First-principles data

first intermediate (INT1) of the Hf(OH)₃-OHf(OH)₃ + HF₂⁻ reaction in water (Hf–O bond cleavage, cluster model of HfO₂), 6 further explicit waters, etchant at 1 mol/L, a path on which the metal first binds the new group; at this point: with the bond whole and a new group other than water on the metal / B3LYP-D4/C-PCM / distance between the central Hf and the leaving O 2.166 Å / d(Hf–F) of the new bond 2.026 Å / ∠(new ligand–central atom–leaving group) 93 °
third transition state in the aqueous cleavage of the Hf-O bond of Hf(OSiH3)2(OH)-OSiH3 (a cluster model of a silicate of Hf) by H2O2 (keeping its O-O bond), 3 further explicit waters, etchant at 1 mol/L, a path on which the metal first binds the new group; at this point: Hf-O breaks / B3LYP-D4/C-PCM / distance between the central Hf and the leaving O 2.900 Å / imaginary frequency magnitude 78 1/cm